bare amorphous Al2O3, Hf atom (bonded to 4 Cl, and to 2 O of the surface) of intact adsorbed HfCl4, coverage 0.90 per nm² by r2SCAN+rVV10 (remark: one small patch, and a learned potential made the glass; at best metastable, as a reacted form is lower) => Hf-Cl bond length (min) 2.35 angstrom, longest Hf–Cl bond 2.58 angstrom, shortest adsorbate–surface Hf–O distance 2.13 angstrom, longest adsorbate–surface Hf–O bond 2.14 angstrom, vertical offset Δz from the highest non-H atom of the pre-adsorption surface 1.5 angstrom
HfO2(-111) (monoclinic, clean surface), Hf atom (in Cl3Hf; bonded to 3 Cl, and to 2 O of the surface) of the adsorbed product of the step HfCl4 → HfCl3* + Cl*, adsorption density 0.76 nm⁻² by r2SCAN+rVV10 (remark: the product may have lower forms) => Hf-Cl bond length (min) 2.31 angstrom, longest Hf–Cl bond 2.53 angstrom, shortest adsorbate–surface Hf–O distance 1.95 angstrom, longest adsorbate–surface Hf–O bond 2.04 angstrom, vertical offset Δz from the highest non-H atom of the pre-adsorption surface 1.3 angstrom
Si(111), with one F on each top Si atom, Hf atom (in Cl3Hf; bonded to 3 Cl, and to 2 F of the surface) of reacted HfCl4 (split into Cl3FHf (with F from the slab, on F) and Cl (on Si)), coverage 0.87 per nm² by r2SCAN+rVV10 (remark: an idealized termination; other products may be lower) => Hf-Cl bond length (min) 2.30 angstrom, longest Hf–Cl bond 2.31 angstrom, shortest adsorbate–surface Hf–F distance 1.93 angstrom, longest adsorbate–surface Hf–F bond 2.49 angstrom, vertical offset Δz from the highest non-H atom of the pre-adsorption surface 1.9 angstrom